DFT results

With r2SCAN meta-GGA, we obtain for Hf2RuPd [P4/mmm, no. 123] a formation energy from the elements of -0.71 eV/atom. With r2SCAN meta-GGA, we obtain for VPt6Sn [P4/mmm, no. 123] a formation energy from the elements of -0.46 eV/atom. Calculations on MgAg2In2 [P-3m1] with r2SCAN meta-GGA yield a formation energy from the elements of -0.13 eV/atom. With r2SCAN meta-GGA, we obtain for Fe9ZnSi2 [I4/mmm, no. 139] a formation energy from the elements of -0.12 eV/atom. Calculations on TiFeNiZn [F-43m, no. 216] with r2SCAN meta-GGA yield a formation energy from the elements of -0.19 eV/atom. With r2SCAN meta-GGA, we obtain for Na2CuSe2 [Cmc21] a formation energy from the elements of -0.81 eV/atom. Calculations on TaV2Ga2 [P4/mbm, no. 127] with r2SCAN meta-GGA yield a formation energy from the elements of -0.25 eV/atom. Calculations on RbK3O(NO2)2 [Immm, no. 71] with r2SCAN meta-GGA yield a formation energy from the elements of -1.01 eV/atom.